Calculated properties

According to PBE, B₂Ru₃Y (P6/mmm) has a shear modulus of 107 GPa and a Young's modulus of 278 GPa.
According to r²SCAN, Gd4Cd2As5 (P-3m1) has a shear modulus of 42 GPa and a Young's modulus of 106 GPa.